crystal; functional; remark; ledge-diffusion hop rate per path along the step bottom at 25 °C [s⁻¹]; ledge-diffusion hop rate per path along the step bottom at 100 °C [s⁻¹]; ledge-diffusion hop rate per path along the step bottom at 250 °C [s⁻¹]; ledge-diffusion hop rate per path along the step bottom at 400 °C [s⁻¹]
a single Mn adatom at a B step (with a triangular microfacet) of Ag(111); transition-state theory on r2SCAN+rVV10; this method missed its lab check on barriers; 2.1e+08; 1.3e+09; 1e+10; 3.3e+10